[TASK on r2SCAN+rVV10 geometries] short-circuited capacitor of tetragonal P4mm PbZr₀.₅Ti₀.₅O₃(001) with TiN(001) electrodes, 16 cation planes thick, ending in (Zr,Ti)O2 below and PbO above, ordered alloy, rock-salt TiN strained to fit the film, abrupt single-domain model (remark: not checked against measurements; the electrode is strained by up to 5.5%; sensitive to spin; carriers spilled into the film in r2SCAN+rVV10, so barriers and fields reflect a pinned band edge, not the interface; electrons in the film probably pin an interface's barrier): ΦBn(P↑) − ΦBn(P↓), averaged over both interfaces = 0.59 eV
[TASK on r2SCAN+rVV10 geometries] ferroelectric orthorhombic (Pca2_1) Hf₀.₅Zr₀.₅O₂(001) sandwiched between RuAl(110) electrodes under short-circuit conditions, 8 cation planes thick, ordered alloy, CsCl-type RuAl strained to fit the film, abrupt single-domain model, polarization counted from cubic fluorite, with 1/2 H added for each outermost cation at its top interface (remark: not checked against measurements): ΦBn(P↑) − ΦBn(P↓), averaged over both interfaces = 0.19 eV
[RPBE on r2SCAN+rVV10 geometries] shorted FeCAP made of (001)-oriented Pca21 Hf₀.₅Zr₀.₅O₂ and Mo(110) electrodes, 8 cation planes thick, ordered alloy, bcc Mo strained to fit the film, single domain, polarization counted from cubic fluorite, with Sn in place of all the outermost cations at its top interface (remark: not checked against measurements; an interface reacted): ΦBn(P↑) − ΦBn(P↓), averaged over both interfaces = -0.25 eV, Eup − E_down per unit area = -0.82 J m⁻²
[TASK on r2SCAN+rVV10 geometries] zero-bias junction of w-Al₀.₆₇Sc₀.₃₃N(0001) with Ti-terminated TiN(111) on both sides, 8 cation planes thick, ordered alloy with zigzag chains of the rarer cation, rock-salt TiN strained to fit the film, abrupt single-domain model, with Nb in place of the metal of the electrode's first plane at its top interface (remark: not checked against measurements; the electrode is strained by up to 5.6%): ΦBn(P↑) − ΦBn(P↓), averaged over both interfaces = -0.11 eV